Calculated properties

awaruite (FeNi3), +1% uniaxial deformation along [001]
functional: r2SCAN meta-GGA
density of states at the Fermi level: 0.623 states/eV per atom
spin polarisation near the Fermi level: -58.66 %
largest spin moment on one atom: 3.188 μB
energy relative to the unstrained cell: 0.531 meV/atom
uniaxial stress, positive in tension: 1.709 GPa
experiment: unstrained FeNi3 (Cu3Au type, Pm-3m): ordered moment = 2.97 μB (for Fe, ordered, neutron diffraction)

Hf3ZrO8 [C2/c]
functional: SCAN
remark: doubtful: it includes the strain energy of another functional's geometry
formation energy: -3.86 eV/atom